DFT results

We ran TASK on V_O defect in the interface region of a-ZrO2 on a-Al2O3 (1.8 Å into the amorphous ZrO2 from interface 1, at a site bonded to 4 Zr) (remark: one site in one model; the glass itself may hold the carrier; a lower structure may be missing; the same calculation in HSE06 missed its lab check) and found that its +2/+1 trap level above the valence band edge of amorphous ZrO2 is 4.01 eV.